Computed values

## SmTl (I41/amd)
GGA-PBE results
remark: 4f moments left out
net magnetic moment: 0.00 μB/atom